We ran r2SCAN meta-GGA on tetragonal IrO₆V₂ in P4₂/mnm (wavelength: 633, thickness: 10) (remark: only rough, in a semimetal) and found that its ratio of the two largest principal plasma energies (smaller/larger) is 1.